According to PBE+D3(BJ), InGa7Se8 (space group No. 156) (-3% biaxial strain parallel to (0001)) has an energy relative to the unstrained cell of 15.94 meV/atom and a mean in-plane stress, positive in tension of -3.549 GPa.

At the r2SCAN level, GeSi3 (space group No. 115) (-1.5% biaxial strain parallel to (100)) shows an energy relative to the unstrained cell of 6.333 meV/atom and a mean in-plane stress, positive in tension of -3.287 GPa.

According to PBE, a sheet of CdZnCl4 (+1% biaxial strain in its plane) has an energy relative to the unstrained cell of 0.629 meV/atom and a mean in-plane stress, positive in tension of 0.430 N/m.

According to PBE, GaAlP2 (space group No. 115) (+1.6% uniaxial strain parallel to [100]) has an energy relative to the unstrained cell of 2.043 meV/atom and a uniaxial stress, positive in tension of 1.991 GPa.

According to PET-OMat-S (machine-learned potential), YbC6 (space group No. 194) (-1.5% biaxial strain parallel to (0001)) has an energy relative to the unstrained cell of 11.67 meV/atom and a mean in-plane stress, positive in tension of -12.98 GPa.

At the SevenNet-0 (machine-learned potential) level, Ga5As3Sb2 (space group No. 160) (+0.5% biaxial strain parallel to (0001)) shows an energy relative to the unstrained cell of 0.343 meV/atom and a mean in-plane stress, positive in tension of 0.409 GPa.

According to PW91, Hf3NbO8 (space group No. 115) (+2% biaxial strain parallel to (001)) (remark: doubtful: it includes the strain energy of another functional's geometry) has an energy relative to the unstrained cell of 16.25 meV/atom.

At the PET-OMat-S (machine-learned potential) level, TiTaWSi6 (space group No. 3) (+3% uniaxial strain parallel to [001]) shows an energy relative to the unstrained cell of 12.01 meV/atom and a uniaxial stress, positive in tension of 8.765 GPa.

According to LDA, MgCd3Te4 (space group No. 8) (+2.4% biaxial strain parallel to (010)) has an energy relative to the unstrained cell of 7.871 meV/atom and a mean in-plane stress, positive in tension of 1.572 GPa.

According to SevenNet-0 (machine-learned potential), MnCo3 (space group R-3m) (-0.5% biaxial strain in the (0001) plane) has an energy relative to the unstrained cell of 0.664 meV/atom and a mean in-plane stress, positive in tension of -2.166 GPa.

According to PET-OMat-S (machine-learned potential), Al2NP (space group No. 156) (+1.2% biaxial strain parallel to (0001)) has an energy relative to the unstrained cell of 2.666 meV/atom and a mean in-plane stress, positive in tension of 2.372 GPa.

At the SevenNet-0 (machine-learned potential) level, Sr2TiNbO6 (space group No. 87) (ε_biax = +3% in the (001) plane, all other strains zero) shows an energy relative to the unstrained cell of 23.04 meV/atom and a mean in-plane stress, positive in tension of 9.112 GPa.